First-principles data

[HSE06 (partly with r²SCAN force constants) + T-matrix and Boltzmann transport] 3C-SiC (space group F-43m), Pb on Si's site, neutral (remark: the same calculation in r2SCAN missed its lab check; from a small supercell, whose images affect the defect strongly): threshold defect concentration (lowering the lattice thermal conductivity at 300 K by 10%) = 1.6e+18 cm⁻³, threshold defect concentration (lowering the lattice thermal conductivity at 300 K by 50%) = 3.7e+19 cm⁻³